Simulation summary

Zr₂CN (R-3m)
functional: LAK
electronic density of states near the Fermi level (within about 0.2 eV): 0.234 states/eV per atom
average Fermi velocity: 8.806 10⁵ m/s